Computed values

- missing Si atom close to the SiO2/Si(110) heterointerface, 6.7 Å into the Si from interface 1, at a site bonded to 4 Si: HSE06 (remark: one site in one model; this method missed its lab check) vertical level above valence band of Si (charge 0 to -1) 1.00 eV, relaxation energy after the vertical transition (charge 0 to -1) 0.34 eV, vertical level above valence band of Si (charge -1 to 0) 0.54 eV, relaxation energy after the vertical transition (charge -1 to 0) 0.13 eV, mass-weighted displacement ΔQ between the charge states (0/-1) 9.6 amu^½ Å